1. non-crystalline Si–La–O–N (22.9 at.% Si, 14.6 at.% La, 51.8 at.% O and 10.6 at.% N): r2SCAN+rVV10 (remark: a learned potential made the glass) volumetric mass density 4.322 g/cm3, Young's modulus 84.4 GPa, average number of nearest neighbors per cation 5.28, average nearest-neighbor bond length 2.131 angstrom, formation energy -2.97 eV per atom
2. non-crystalline Al–Hf–Zr–O–N (13.6 at.% Al, 12.9 at.% Hf, 10.3 at.% Zr, 55.6 at.% O and 7.6 at.% N): r2SCAN+rVV10 (remark: a learned potential made the glass) volumetric mass density 6.420 g/cm3, Young's modulus 157 GPa, average number of nearest neighbors per cation 5.68, average nearest-neighbor bond length 2.041 angstrom, formation energy -3.26 eV per atom
3. amorphous Si49C40N11 at 2.613 g/cm³: r2SCAN+rVV10 (remark: a learned potential made the glass) Young's modulus 240 GPa, average nearest-neighbor bond length 1.914 angstrom, formation energy 0.00834 eV per atom, pressure (p) -13 GPa
4. non-crystalline SiSe (atomic ratio Si:Se = 27:73): r2SCAN with HSE06's shift (remark: a learned potential made the glass; this method failed a lab check: Tauc gap, between like materials) theoretical Tauc-plot optical bandgap 2.07 eV
5. non-crystalline Zn–Hf–Sn–O (32.7 at.% Zn, 8.8 at.% Hf, 2.7 at.% Sn and 55.8 at.% O): r2SCAN+rVV10 (remark: a learned potential made the glass) volumetric mass density 6.555 g/cm3, Young's modulus 104 GPa, average number of nearest neighbors per cation 4.66, average nearest-neighbor bond length 2.018 angstrom, formation energy -2.11 eV per atom
6. non-crystalline GeTeSe (atomic ratio Ge:Te:Se = 40:21:39): r2SCAN with HSE06's shift (remark: a learned potential made the glass; this method failed a lab check: Tauc gap, between like materials) theoretical Tauc-plot optical bandgap 0.873 eV
7. non-crystalline In–Si–O (34.4 at.% In, 4.7 at.% Si and 60.9 at.% O): r²SCAN (remark: a learned potential made the glass) static dielectric constant 14.5
8. non-crystalline Ta–Nb–O (14.6 at.% Ta, 14 at.% Nb and 71.4 at.% O): r²SCAN (remark: a learned potential made the glass) static dielectric constant 21.9
9. non-crystalline Al–Si–Ta–O (19.5 at.% Al, 13.3 at.% Si, 3.2 at.% Ta and 64 at.% O): HSE (remark: a learned potential made the glass) theoretical E$_g$ (with band tails) 5.12 eV
10. non-crystalline SnGaTeS (atomic ratio Sn:Ga:Te:S = 12:10:52:26): r2SCAN with HSE06's shift (remark: a learned potential made the glass) refractive index at 1550 nm 4.156
11. non-crystalline La–Al–Hf–Si–O (15.4 at.% La, 10.5 at.% Al, 6.4 at.% Hf, 5.3 at.% Si and 62.3 at.% O): r²SCAN (remark: a learned potential made the glass) static dielectric constant 15.0
12. non-crystalline GeAsS (atomic ratio Ge:As:S = 44:25:31): r2SCAN with HSE06's shift (remark: a learned potential made the glass) refractive index at 1550 nm 3.973
13. non-crystalline Al–Hf–O–N (33.5 at.% Al, 10 at.% Hf, 28.8 at.% O and 27.7 at.% N): r2SCAN+rVV10 (remark: a learned potential made the glass) volumetric mass density 5.091 g/cm3, Young's modulus 180 GPa, average number of nearest neighbors per cation 4.60, average nearest-neighbor bond length 1.938 angstrom, formation energy -2.33 eV per atom
14. non-crystalline Hf–Ba–Ti–O (18.5 at.% Hf, 15.4 at.% Ba, 4.6 at.% Ti and 61.5 at.% O): r2SCAN with HSE06's shift (remark: a learned potential made the glass) theoretical Tauc-plot optical bandgap 4.74 eV, refractive index at 633 nm 1.951
15. non-crystalline Ti–Si–Zr–O (20 at.% Ti, 8.3 at.% Si, 5 at.% Zr and 66.7 at.% O): r²SCAN (remark: a learned potential made the glass) static dielectric constant 17.8
16. non-crystalline GaSbTe (atomic ratio Ga:Sb:Te = 23:7:70): r2SCAN with HSE06's shift (remark: a learned potential made the glass; this method failed a lab check: Tauc gap, between like materials) theoretical Tauc-plot optical bandgap 0.638 eV
17. non-crystalline In–Zn–O (37.1 at.% In, 3.7 at.% Zn and 59.3 at.% O): r2SCAN+rVV10 (remark: a learned potential made the glass) volumetric mass density 6.862 g/cm3, Young's modulus 110 GPa, average number of nearest neighbors per cation 5.56, average nearest-neighbor bond length 2.153 angstrom, formation energy -1.77 eV per atom
18. non-crystalline Hf–Ba–Zr–O (14.4 at.% Hf, 14.1 at.% Ba, 9.5 at.% Zr and 62 at.% O): r²SCAN (remark: a learned potential made the glass) static dielectric constant 16.4
19. non-crystalline Hf–Si–Sr–Zr–O (18 at.% Hf, 9.3 at.% Si, 3.8 at.% Sr, 3.5 at.% Zr and 65.4 at.% O): r2SCAN+rVV10 (remark: a learned potential made the glass) volumetric mass density 6.460 g/cm3, Young's modulus 99.6 GPa, average number of nearest neighbors per cation 5.71, average nearest-neighbor bond length 2.085 angstrom, formation energy -3.47 eV per atom
20. non-crystalline La–Hf–O (37.6 at.% La, 2 at.% Hf and 60.4 at.% O): r2SCAN with HSE06's shift (remark: a learned potential made the glass) theoretical Tauc-plot optical bandgap 4.84 eV, refractive index at 633 nm 2.100
21. non-crystalline La–Al–Hf–Zr–O (25 at.% La, 9.4 at.% Al, 2.3 at.% Hf, 2.3 at.% Zr and 60.9 at.% O): r2SCAN with HSE06's shift (remark: a learned potential made the glass) theoretical Tauc-plot optical bandgap 5.28 eV, refractive index at 633 nm 2.008
22. non-crystalline Hf–La–O–N (29.2 at.% Hf, 6.4 at.% La, 57.3 at.% O and 7.1 at.% N): r2SCAN with HSE06's shift (remark: a learned potential made the glass) theoretical Tauc-plot optical bandgap 4.27 eV, refractive index at 633 nm 2.161
23. non-crystalline AsSbTeSe (atomic ratio As:Sb:Te:Se = 17:11:43:29): r2SCAN+rVV10 (remark: a learned potential made the glass) volumetric mass density 5.299 g/cm3, Young's modulus 18.0 GPa, average number of nearest neighbors per atom 2.40, average nearest-neighbor bond length 2.663 angstrom, formation energy 0.0217 eV per atom
24. non-crystalline Al–Ba–Si–B–O (22 at.% Al, 10.2 at.% Ba, 6.5 at.% Si, 2 at.% B and 59.3 at.% O): r2SCAN+rVV10 (remark: a learned potential made the glass) volumetric mass density 3.554 g/cm3, Young's modulus 72.1 GPa, average number of nearest neighbors per cation 4.89, average nearest-neighbor bond length 2.140 angstrom, formation energy -3.19 eV per atom